Q: What does r²SCAN+D4 give for AgTa₂F₁₂ in P1̄ (anion: F)?
A: The hydrolysis reaction energy ΔE for HF generation is -0.90 eV per H₂O.

Task: estimate the r2SCAN result for MgFeGe in P4/nmm.
Answer: net magnetization 0.84 μB per atom

Task: estimate the r²SCAN+U result for Cr₈Mo₇SbF₄₈ in R3̄.
Answer: net magnetization 0.05 μB per atom

Q: What does derived from HSE06, and from the study of self-trapping (r²SCAN, with the carrier's self-interaction removed), with any spin-orbit correction give for K₂Mo₃O₁₀ in C2/c?
A: The computed energy gap, corrected for any spin-orbit coupling, minus the depth of the self-trapped electron state below the CBM is 3.26 eV.